[GW (G₀W₀@LDA)] 3R-MoS2 (space group R3m): calculated band gap = 1.17 eV